Calculated properties

Q: What does SevenNet-l3i5 (machine-learned potential) give for F substituting for O (next to 1 Ga and 3 Zn) in InGaZnO4 [R3m] (1 in 16)?
A: The energy of substitution is -0.40 eV.

Q: What does rSCAN give for Ga_As^× in CuAu-ordered GaP0.5As0.5 [P-4m2, #115] (32-atom supercell, referenced to the pure elements) (remark: doubtful: it includes the strain energy of another functional's geometry)?
A: The defect formation enthalpy ΔHf is 2.61 eV.

Task: estimate the PBEsol result for RhCu2Ag [P2/m, #10].
Answer: average distance from Cu to its 12 nearest neighbors 2.664 Å and average distance from Ag to its 12 nearest neighbors 2.664 Å

Q: What does PBE0@PBE give for a 2D sheet of PbSe?
A: The VBM depth below vacuum is 5.01 eV.